## Co-Hf-Pt compound Co2HfPt2 (No. 139)
PBEsol results
formation energy: -0.34 eV per atom

## NaLaVO4 (sodium lanthanum vanadium oxide) (No. 107), FM spin arrangement
rSCAN results
remark: doubtful: it includes the strain energy of another functional's geometry
formation energy: -2.87 eV per atom